Simulation summary

Q: What does DFT-r2SCAN give for Y4ZrSc3P4 [C2/m]?
A: The mean distance from Sc to its 8 nearest neighbours is 2.841 Å and the mean distance from Zr to its 8 nearest neighbours is 2.841 Å.